Simulation summary

Formula; Symmetry; System; Method; DOS near E_F (about ±0.4 eV) [states/eV per atom]
tetragonal Sc₅As₄Se; I4/m, #87; neutral Sc interstitial, 30 atoms per supercell; DFT-PBEsol; 0.427